[DD-PBE0 on HSE06 geometries] diamond cubic Si (Fd-3m), interstitial C next to interstitial H, charge 0, spin 1/2, about C1 symmetry, nucleus: Si with 1 C at 1.84 Å and 2 Si at 2.28 Å, with the most spin (remark: the isotropic part lacks core polarization): Fermi-contact hyperfine coupling a for silicon-29 = -137 MHz, ²⁹Si dipolar hyperfine coupling T (A∥ = a_iso + 2T) = -43.3 MHz